- ferroelectric orthorhombic HfO₂, (C_{O}–C_{O}) defect complex, charge +1, at a 4-fold site of O, C1 symmetry, atom: the other of the defect's two C, with 1 C, 4 Hf and 4 O as neighbours: r2SCAN highest single-atom vibrational wavenumber with all other atoms frozen 1141 cm-1, Einstein-oscillator wavenumber ν̃_E for one atom vibrating along its second-stiffest axis in an otherwise rigid lattice 614 cm-1, Einstein wavenumber along the softest principal axis (all other atoms fixed) 372 cm-1
- h-BN, (O_{N}–V_{B}) defect complex, at the measured lattice, charge -2, C2 symmetry, atom: the defect's O, with 2 B as neighbours: RPBE highest single-atom vibrational wavenumber with all other atoms frozen 954 cm-1
- 2H-WSe₂, (V_{W}–Hᵢ) defect complex, 2H polytype, at the measured lattice, charge -2, Cs but nearly C2v symmetry, atom: the defect's H, with 2 W as neighbours: r2SCAN highest single-atom vibrational wavenumber with all other atoms frozen 1236 cm-1, Einstein-oscillator wavenumber ν̃_E for one atom vibrating along its second-stiffest axis in an otherwise rigid lattice 1185 cm-1, Einstein wavenumber along the softest principal axis (all other atoms fixed) 822 cm-1
- alpha-Al2O3 [R-3c], N on O's site next to Y on Al's site, charge +1, C1 symmetry, atom: the defect's N, with 1 O, 3 Al and 1 Y as neighbours: r2SCAN highest single-atom vibrational wavenumber with all other atoms frozen 740 cm-1, Einstein-oscillator wavenumber ν̃_E for one atom vibrating along its second-stiffest axis in an otherwise rigid lattice 722 cm-1, Einstein wavenumber along the softest principal axis (all other atoms fixed) 642 cm-1
- zinc-blende GaAs [F-43m], Ga on As's site next to S on As's site, charge 0, Cs symmetry, atom: the defect's S, with 4 Ga as neighbours: r2SCAN (remark: a nearby empty level may soften the modes too much) highest single-atom vibrational wavenumber with all other atoms frozen 254 cm-1, Einstein-oscillator wavenumber ν̃_E for one atom vibrating along its second-stiffest axis in an otherwise rigid lattice 238 cm-1, Einstein wavenumber along the softest principal axis (all other atoms fixed) 221 cm-1, largest wavenumber from the one-atom partial Hessian (rest of the 64-site supercell frozen, one k-point) 252 cm-1
- 4H-SiC [P63mc], O on C's site next to P on Si's site, 4H polytype, charge +2, Cs symmetry, atom: the defect's P, with 3 C as neighbours: r2SCAN highest single-atom vibrational wavenumber with all other atoms frozen 518 cm-1, Einstein-oscillator wavenumber ν̃_E for one atom vibrating along its second-stiffest axis in an otherwise rigid lattice 518 cm-1, Einstein wavenumber along the softest principal axis (all other atoms fixed) 334 cm-1
- wurtzite ZnO [P63mc], Ag on Zn's site next to Na on Zn's site, charge -1, Cs symmetry, atom: the defect's Na, with 4 O as neighbours: HSE06 at r²SCAN's lattice highest single-atom vibrational wavenumber with all other atoms frozen 290 cm-1
- GaN, (Mg_{Ga}–Beᵢ) defect complex, charge +1, Cs symmetry, atom: the defect's Be, with 3 N, 4 Ga and 1 Mg as neighbours: r2SCAN highest single-atom vibrational wavenumber with all other atoms frozen 758 cm-1, Einstein-oscillator wavenumber ν̃_E for one atom vibrating along its second-stiffest axis in an otherwise rigid lattice 706 cm-1, Einstein wavenumber along the softest principal axis (all other atoms fixed) 501 cm-1
- wurtzite AlN [P63mc], O on N's site next to O on N's site, charge 0, C1 symmetry, atom: the defect's O with the shorter distance to its nearest Al, with 3 Al as neighbours: r2SCAN highest single-atom vibrational wavenumber with all other atoms frozen 628 cm-1, Einstein-oscillator wavenumber ν̃_E for one atom vibrating along its second-stiffest axis in an otherwise rigid lattice 608 cm-1, Einstein wavenumber along the softest principal axis (all other atoms fixed) 355 cm-1
- diamond-cubic Ge [Fd-3m], B on Ge's site next to S on Ge's site, at the measured lattice, charge +1, C3v symmetry, atom: the defect's S, with 3 Ge as neighbours: r2SCAN highest single-atom vibrational wavenumber with all other atoms frozen 241 cm-1, Einstein-oscillator wavenumber ν̃_E for one atom vibrating along its second-stiffest axis in an otherwise rigid lattice 241 cm-1, Einstein wavenumber along the softest principal axis (all other atoms fixed) 185 cm-1
- bixbyite Sc₂O₃, (Mg_{Sc}–N_{O}) defect complex, charge 0, C1 symmetry, atom: the defect's Mg, with 5 O as neighbours: r2SCAN highest single-atom vibrational wavenumber with all other atoms frozen 374 cm-1, Einstein-oscillator wavenumber ν̃_E for one atom vibrating along its second-stiffest axis in an otherwise rigid lattice 338 cm-1, Einstein wavenumber along the softest principal axis (all other atoms fixed) 301 cm-1
- HfSiO4 [I41/amd], Al on Si's site next to Al on Si's site, charge 0, C1 symmetry, atom: the defect's Al, with 4 O as neighbours: r2SCAN highest single-atom vibrational wavenumber with all other atoms frozen 699 cm-1, Einstein-oscillator wavenumber ν̃_E for one atom vibrating along its second-stiffest axis in an otherwise rigid lattice 546 cm-1, Einstein wavenumber along the softest principal axis (all other atoms fixed) 411 cm-1